1. In1 Lu7 O12 [Pm, #6]: r2SCAN0 computed minimum vertical band gap 5.118 eV